Computed values

Calculations on a slab model of the monoclinic HfO2 (001) surface (P21/c, free-standing, 6 cation layers) (2×1 cell, bare faces, 1 beryllium in place of hafnium and 1 oxygen vacancy per 53 Å² cell, dopants in the first cation layer from the surface) with r²SCAN+rVV10 (remark: not checked against measurements) yield a mean effective coordination number of Be of 2.7, a mean bond length of Be of 1.597 Å, a mean Bader charge of Be of 1.73 e, a shortest distance from Be to O vacancy of 2.99 Å and a mean change in the bond vectors far from the dopants of 0.01 Å.